Computed values

With r²SCAN+rVV10, we obtain for amorphous Si0.5C0.5:H (24 at.% H, 1.773 g/cm3) (remark: a learned potential made the glass) a pressure of -2.8 GPa.

With r²SCAN+rVV10, we obtain for amorphous As–P–Te–S (5 at.% As, 10 at.% P, 50 at.% Te and 35 at.% S) (remark: a learned potential made the glass) a vibrational specific heat (harmonic, T = 100 K) of 0.205 J g⁻¹ K⁻¹, a vibrational specific heat (harmonic, T = 150 K) of 0.240 J g⁻¹ K⁻¹, a vibrational specific heat (harmonic, T = 200 K) of 0.260 J g⁻¹ K⁻¹, a vibrational specific heat (harmonic, T = 250 K) of 0.273 J g⁻¹ K⁻¹, a vibrational specific heat (harmonic, T = 300 K) of 0.281 J g⁻¹ K⁻¹ and a vibrational specific heat (harmonic, T = 400 K) of 0.290 J g⁻¹ K⁻¹.